Crystal & System & Method & Remark & ¹⁷O quadrupole coupling C_Q (eQV_zz/h) [MHz] \\
\hline
amorphous InGaZnO4 of low density (5.53 g/cm³) & O atom (bonded to 1 In and 2 Ga at 1.81 to 2.14 Å), defect-free, quenched sample 1 & LAK on r2SCAN geometries & such values missed their lab check; a learned potential made the glass & 4.21 \\